Calculated properties

gallium nitride [P6_3mc], periodically ordered alloy containing 1 Sc_Ga per 6 Ga lattice sites, hexagonal wurtzite, P31m-symmetric Ga5ScN6 cell with no net charge, shear deformation in the (10-10)[-12-10] system, otherwise stress-free; r²SCAN; volumetric strain at a shear strain of 21%: -1.8 %; volumetric strain at a shear strain of 24.5%: -2.6 %; volumetric strain at a shear strain of 26.3%: -3.0 %; volumetric strain at a shear strain of 28%: -3.5 %; volumetric strain at a shear strain of 29.8%: -4.1 %; volumetric strain at a shear strain of 31.5%: -4.7 %
NbSi2 [P6222], C40 structure, in shear on (11-20) along [0001], other stresses relaxed; r²SCAN; volumetric strain at a shear strain of 1.4%: 0.0 %; volumetric strain at a shear strain of 3.5%: 0.0 %; volumetric strain at a shear strain of 7%: 0.1 %; volumetric strain at a shear strain of 10.5%: 0.4 %; volumetric strain at a shear strain of 14%: 0.7 %; volumetric strain at a shear strain of 17.5%: 1.2 %
NbN [Fm-3m], in biaxial tension in (110), equal strains in the plane, free along its normal; r²SCAN (remark: in r2SCAN the structure is unstable, or nearly so, even before it's strained); relative volume change at 32% biaxial strain: 47.3 %
titanium dioxide [I4_1/amd], anatase structure, uniaxial tension along [100], all other stress components relaxed; r²SCAN; dilatation at 1% applied strain in tension: 0.2 %; dilatation at 2.5% applied strain in tension: 0.7 %
Sb2Te3 [R-3m], tetradymite structure, in shear on (0001) along [1-100], other stresses relaxed; r2SCAN+rVV10; volumetric strain at a shear strain of 1.4%: 0.0 %; volumetric strain at a shear strain of 3.5%: 0.3 %; volumetric strain at a shear strain of 4.4%: 0.5 %; volumetric strain at a shear strain of 5.2%: 0.7 %; volumetric strain at a shear strain of 6.1%: 1.0 %; volumetric strain at a shear strain of 7%: 1.2 %
ZnO [P63mc], wurtzite structure, under a constant hydrostatic pressure of 4 GPa, in tension along [0001], other stresses relaxed, stress and strain counted from the hydrostatic state; r²SCAN; dilatation at 1% applied strain in tension: 0.3 %; dilatation at 2.5% applied strain in tension: 0.7 %; dilatation at 5% applied strain in tension: 1.3 %; dilatation at 7.5% applied strain in tension: 2.0 %; dilatation at 10% applied strain in tension: 3.0 %; dilatation at 12.5% applied strain in tension: 3.8 %
scandium nitride [Fm-3m], under (111)[11-2] shear, all other stress components relaxed; r²SCAN (remark: past the first instability in r2SCAN); volumetric strain at a shear strain of 31.5%: 11.0 %; volumetric strain at a shear strain of 35%: 13.4 %; volumetric strain at a shear strain of 38.5%: 16.1 %; volumetric strain at a shear strain of 42%: 18.9 %; volumetric strain at a shear strain of 45.5%: 22.0 %; volumetric strain at a shear strain of 49%: 25.2 %